formula	case	functional	remark	result
reaction Mo((CH3)3CN)2* + O* → Mo(CH3C(CH2)(CH3)N)((CH3)3CN)* + OH* on Mo(321)	-	harmonic transition-state theory on rev-vdW-DF2	this method missed its lab check on barriers	200 °C forward rate constant per site at unit coverages, log10(k/s⁻¹) 1.9; 300 °C forward rate constant per site at unit coverages, log10(k/s⁻¹) 3.8; 400 °C forward rate constant per site at unit coverages, log10(k/s⁻¹) 5.1; lg(k_rev/s⁻¹) at 300 °C, site-normalised, unit coverages 1.4
the reaction Ru(chd)(CO)2* → Ru(CO)2* + chd* on Ru(10-15)	chd: 1,3-cyclohexadiene	harmonic transition-state theory on r2SCAN+rVV10//rev-vdW-DF2	the same calculation in rev-vdW-DF2 missed its lab check on barriers; the barrier may be far too high, as the path may not begin at the reactant's lowest pose	log₁₀ of the forward rate constant kf (s⁻¹) at 200 °C 4.8; log₁₀ of the forward rate constant kf (s⁻¹) at 300 °C 6.4; log₁₀ of the forward rate constant kf (s⁻¹) at 400 °C 7.5; lg(k_rev/s⁻¹) at 300 °C, site-normalised, unit coverages 3.4